DFT results

## Al2Ga2GeO8 in C2/m, no. 12
PBEsol results
remark: without LO-TO splitting
ω_max(Γ): 813 1/cm